Simulation summary

When an individual Co adatom on Cu(100) at +1.5% (tensile) in-plane biaxial strain is calculated with transition-state theory on PBEsol with r2SCAN+rVV10's prefactor (remark: not checked against measurements), the per-path rate constant for hopping in the lowest-barrier direction at 25 °C is 0.16 s⁻¹, the per-path rate constant for hopping in the lowest-barrier direction at 100 °C is 80 s⁻¹, the per-path rate constant for hopping in the lowest-barrier direction at 250 °C is 92000 s⁻¹ and the per-path rate constant for hopping in the lowest-barrier direction at 400 °C is 4.6e+06 s⁻¹.
When a single Mo adatom on Ru(0001) with Mg in a quarter of its top layer is calculated with transition-state theory on RPBE with PBEsol's prefactor (remark: not checked against measurements; the added element's arrangement is assumed), the per-path rate constant for hopping in the lowest-barrier direction at 25 °C is 1.4e-26 s⁻¹, the per-path rate constant for hopping in the lowest-barrier direction at 100 °C is 7.7e-19 s⁻¹, the per-path rate constant for hopping in the lowest-barrier direction at 250 °C is 5e-10 s⁻¹ and the per-path rate constant for hopping in the lowest-barrier direction at 400 °C is 3.8e-05 s⁻¹.
When a single Cu adatom on W(110) with Pt in a quarter of its top layer is calculated with transition-state theory on r2SCAN+rVV10 (remark: not checked against measurements; the added element's arrangement is assumed), the per-path rate constant for hopping in the lowest-barrier direction at 25 °C is 290000 s⁻¹, the per-path rate constant for hopping in the lowest-barrier direction at 100 °C is 6.6e+06 s⁻¹, the per-path rate constant for hopping in the lowest-barrier direction at 250 °C is 2.4e+08 s⁻¹ and the per-path rate constant for hopping in the lowest-barrier direction at 400 °C is 1.7e+09 s⁻¹.
We ran transition-state theory on PBEsol on a single Mo adatom on Mo(110) with a 3:1 Mo:Mn mixed surface layer (remark: not checked against measurements; the added element's arrangement is assumed) and found that its per-path rate constant for hopping in the lowest-barrier direction at 25 °C is 4.5e-07 s⁻¹, its per-path rate constant for hopping in the lowest-barrier direction at 100 °C is 0.0026 s⁻¹, its per-path rate constant for hopping in the lowest-barrier direction at 250 °C is 50 s⁻¹ and its per-path rate constant for hopping in the lowest-barrier direction at 400 °C is 12000 s⁻¹.